| Formula | Space group | Theory | Formation energy [eV/atom] |
|---|---|---|---|
| chromium titanium oxide (CrTi3O8) | Pmmm | DFT (r2SCAN) | -3.0 |
| LiCu15B16OSe31 | P1 | r2SCANh | -0.3 |
| Ta2W6CoAl intermetallic | Cmmm | DFT (r2SCAN) | -0.1 |
| KPd2 intermetallic | P6_3/mmc | DFT (r2SCAN) | 0.0 |
| AlSbTe3 | R3m | r2SCAN+rVV10 | -0.3 |
| cesium bismuth oxide (Cs4Bi2O5) | C2/m | r2SCAN+rVV10 | -1.5 |
| NaMg2InTe4 | I-42m | r2SCAN+rVV10 | -0.9 |
| Sb(SeO3)F3 | P3 | vdW-DF-cx | -1.6 |
| thorium tantalum nitride (ThTaN3) | Cmcm | DFT (r2SCAN) | -1.6 |
| strontium hafnium vanadium oxide (Sr16Hf7VO32) | P2/m | PBE0 | -3.2 |
| Ta11Pd20Hg8 intermetallic | Pmmn | r2SCAN+rVV10 | -0.3 |
| GeSb(PO4)3 | R-3 | DFT (r2SCAN) | -2.1 |